Si0.5Ge0.5(100), with OH on each dimer's Si and H on its Ge, on alternate sides of the row versus methylated amorphous SiO2 (a model of SiOCH), with 2.8 Si-CH3 and 1.4 OH per nm², initial uptake of bis(ethylcyclopentadienyl)ruthenium with no inhibitor, precursor pressure at the surface 10 Pa / transition-state theory on rev-vdW-DF2//r²SCAN+rVV10 (no better than guessing on published processes) (remark: this method missed its lab check on sticking probabilities; first steps on ideal surfaces, not a film's selectivity; one patch of a glass that a learned potential made; the limits are for a further step that takes 1 s or no time; the slab may have a lower form; this approach missed its lab check on selectivity; uptake on SiOCH may be too high; uptake on hydroxylated SiGe may be too high) / lower limit of log10 of the uptake rate on hydroxylated SiGe over that on SiOCH (150 °C): 0.4 / upper limit of log10 of the uptake rate on hydroxylated SiGe over that on SiOCH (150 °C): 3.4